First-principles data

RhSi (#62), tin interstitial defect / PBEsol on r²SCAN geometries (remark: not checked against measurements; it pushes an atom of Si off its site) / solution energy (against bulk Sn) 3.54 eV
an N vacancy with added 2 H near the interface of Si3N4 on the polar faces of Al0.25Ga0.75N, 1.2 Å into the amorphous Si3N4 from interface 1, the metal face, (0001), of Al0.25Ga0.75N against Si3N4 / TASK (remark: one site in one model; one charge is only metastable; the glass itself may hold the carrier; the same calculation in HSE06 missed its lab check) / transition level above valence band of Al0.25Ga0.75N (+2/+1) 0.17 eV